Simulation summary

formula  symmetry  functional  remark  energy of mixing from Hg4Zn2Se3Te3 and Hg4Zn2Se3S3 in the P3m1 structure [meV/atom]
Hg<sub>8</sub>Zn<sub>4</sub>Se<sub>6</sub>TeS<sub>5</sub>  Cm  HSE06  doubtful: it includes the strain energy of another functional's geometry  6.906